Computed values

Within PBE+D3(BJ), the (10-10) surface of Si2CGe (No. 186) (11.8 Å thick film) is found to have a work function of 5.19 eV.

Within MACE-MPA-0 (machine-learned potential), ordered Na0.5Li0.5O2 (No. 10) is found to have a bulk modulus of 44 GPa.

Within DFT-LDA, the (10-10) surface of Ga6AsP2Sb3 (P31m) (12.5 Å film) is found to have an electron affinity of 4.30 eV.

Within r2SCAN+rVV10, a Zn substitutional on Sb (site 5 of 5) in BiSb5Se3Te6 (No. 1) (site fraction 1/10) is found to have a substitution energy of 0.04 eV.

Within GGA-PBEsol, a film, in (001) orientation, of SiO2 (silica) (ca. 9 Å thick, outermost oxygen exchanged for selenium) is found to have an ionization potential of 6.48 eV.

Within r²SCAN, the (11-20) surface of L11 NiCu (3.7 Å thick film) (remark: doubtful) is found to have a work function of 4.44 eV.

Within r²SCAN, Sn substituting for Al in YAlO3 (R32) (1 in 8) is found to have a lattice constant a of 5.414 Å, a lattice constant c of 13.76 Å, a mean distance from the doped site to its 6 nearest neighbours of 2.223 Å and a change in volume per atom of 2.385 %.

Within r²SCAN, a (001) film of NiS (about 14 Å thick, with Se for the outermost S) is found to have a work function of 4.74 eV.

The (100) surface of Pd2Au3 (No. 12) (12.1 Å thick film) was studied in EAM (force field), where its surface energy equals 1.32 J/m².

Within GGA-PBEsol, a Pb substitutional on Al in T2-MgAl2C2 (site fraction 1/12) is found to have a lattice constant a of 3.444 Å, a lattice constant c of 5.828 Å, a mean distance from the doped site to its 4 nearest neighbours of 2.391 Å and a change in volume per atom of 5.098 %.

A W substitutional on Nb in rhombohedral perovskite potassium niobate (site fraction 1/7) was studied in PET-MAD-S 1.6 (machine-learned potential), where its substitution energy equals 2.20 eV.

ordered Sr0.5Ca1.5AsH (No. 69) was studied in GGA-PBE, where its volume equals 23.6 Å³ per atom.